At the r2SCAN level, an InGa4AlN6(010) slab (Cm) (film thickness 4.9 Å) shows an E_surf of 1.9 J m⁻². At the PBE level, the (010) surface of SnSiO4 (Cmmm) (6.4 Å film) shows an ionization energy of 7.5 eV. According to PBEsol, an AuGaSeTe(11-20) slab (R3m) (film thickness 8.6 Å) has an ionization energy of 5.2 eV. According to PBEsol, a PtSeTe(11-20) slab (P3m1) (film thickness 3.9 Å) has an average nearest-neighbor distance of 2.503 angstrom, a slab thickness between the outermost nuclei of 2.691 angstrom and a minimum distance between any two atoms of 2.502 angstrom.